First-principles data

When the etch step (*C)2(*CH)CH + HCl(g) → (*C)2(*CH)CCl + H2(g) (HCl replacing H) on diamond(100)(2×1) with a single H on every dimer atom (1.01 nm² cell) is calculated with r2SCAN+rVV10, the d(C–Cl) of the new bond in the product is 1.82 angstrom.